{"compound": "perovskite-type SrTiO3/LaScO3 superlattice with (111) interfaces", "system": "1 and 1 cation planes in turn, stress-free, space group Pc, pseudocubic axes a ≤ b ≤ c, single domain at 0 K and fixed strain", "method": "LDA", "remark": "the same calculation in r2SCAN+rVV10 missed its lab check; the cell is polar, so this may be a frozen ferroelectric's response; omits the quantum motion that keeps real SrTiO3 non-polar", "smallest principal value of the zero-frequency dielectric tensor": 37.3, "middle eigenvalue of the static dielectric tensor": 40.8, "static dielectric constant ε_s (largest principal component)": 41.5}
{"compound": "rock-salt MgO with 1 Be for Mg in 16 formula units", "system": "(001) film clamped to the lattice of TiN, space group Cm, pseudocubic axes a ≤ b, single domain at 0 K and fixed strain", "method": "PBEsol", "remark": "the same calculation in r2SCAN+rVV10 missed its lab check; r2SCAN+rVV10 misses the rise in permittivity seen in real (Be,Mg)O films", "smallest principal value of the zero-frequency dielectric tensor": 10.2, "middle eigenvalue of the static dielectric tensor": 10.4, "static dielectric constant ε_s (largest principal component)": 11.0}
{"compound": "layered Ruddlesden-Popper perovskite Sr5Ti4O13", "system": "(001) film at +3% biaxial strain, space group Cmc21, the ideal Ruddlesden-Popper cell's axes a ≤ b, single domain at 0 K and fixed strain", "method": "r2SCAN+rVV10 with PBEsol's Born charges and ε∞", "remark": "this method missed its lab check; the cell is polar, so this may be a frozen ferroelectric's response", "smallest principal value of the zero-frequency dielectric tensor": 29.9, "middle eigenvalue of the static dielectric tensor": 37.3, "static dielectric constant ε_s (largest principal component)": 65.2}
{"compound": "perovskite polymorph of NaTaO3", "system": "monodomain (001) epilayer at 0 K, 0% equibiaxial strain, Pnma, pseudocubic a ≤ b, fixed-strain boundary conditions", "method": "PBEsol", "remark": "the same calculation in r2SCAN+rVV10 missed its lab check; the soft mode is very sensitive to the pseudopotentials", "smallest principal value of the zero-frequency dielectric tensor": 139, "middle eigenvalue of the static dielectric tensor": 149, "static dielectric constant ε_s (largest principal component)": 204}
{"compound": "rutile-phase TiO2 doped substitutionally with 1 Al in place of Ti and interstitially with 1 H per 8 formula units", "system": "lowest-energy configuration found, (101) film epitaxially strained to SnO2, space group P1, ideal rutile axes, single domain at 0 K and constant strain", "method": "r2SCAN+rVV10 with PBEsol's Born charges and ε∞", "remark": "this method missed its lab check; for one orientation of the dopants; the cell is polar, so this may be a frozen ferroelectric's response; undoped rutile TiO2 comes out much too soft", "smallest principal value of the zero-frequency dielectric tensor": 35.8, "middle eigenvalue of the static dielectric tensor": 69.7, "static dielectric constant ε_s (largest principal component)": 141}
{"compound": "rutile TiO2 with 2 Sc for Ti and 2 Sb for Ti in 8 formula units", "system": "lowest arrangement found, stress-free, space group C2/m, the ideal rutile cell's axes a ≤ b, single domain at 0 K and fixed strain", "method": "LDA", "remark": "the same calculation in r2SCAN+rVV10 missed its lab check; undoped rutile TiO2 comes out much too soft", "smallest principal value of the zero-frequency dielectric tensor": 32.0, "middle eigenvalue of the static dielectric tensor": 36.3, "static dielectric constant ε_s (largest principal component)": 55.2}
{"compound": "rutile TiO2 supercell (8 formula units) containing 1 oxygen vacancy and 2 Sc substituting for Ti", "system": "epitaxial (001) film at 0% biaxial strain, lowest in energy of the configurations tested, Imm2, referred to ideal rutile axes, a ≤ b, mechanically clamped monodomain at 0 K", "method": "LDA", "remark": "the same calculation in r2SCAN+rVV10 missed its lab check; undoped rutile TiO2 comes out much too soft", "smallest principal value of the zero-frequency dielectric tensor": 20.9, "middle eigenvalue of the static dielectric tensor": 39.0, "static dielectric constant ε_s (largest principal component)": 53.0}
{"compound": "Ba-doped rock-salt MgO (2 Ba replacing Mg in 16 formula units)", "system": "one quasi-random cell, stress-free, space group Fmm2, pseudocubic axes a ≤ b ≤ c, single domain at 0 K and fixed strain", "method": "r2SCAN+rVV10 with PBEsol's Born charges and ε∞", "remark": "this method missed its lab check; the rock-salt cell is partly reconstructed; r2SCAN+rVV10 misses the rise in permittivity seen in real (Be,Mg)O films", "smallest principal value of the zero-frequency dielectric tensor": 9.94, "middle eigenvalue of the static dielectric tensor": 11.3, "static dielectric constant ε_s (largest principal component)": 13.5}